compound & symmetry & functional & density [g/cm³] & mean distance to the nearest neighbour [Å] & lattice constant a [Å] & lattice constant b [Å] & lattice constant c [Å] & β of the conventional cell [°] \\
\hline
N$_4$OSTi$_4$ & Cm & r2SCAN & 2.933 & 1.912 & 5.911 & 10.61 & 5.337 & 90.92 \\